{"compound": "hcp Sn", "space_group": "P63/mmc", "method": "GFN1-xTB (tight binding)", "energy relative to the β-tin structure [meV/atom]": -547.5}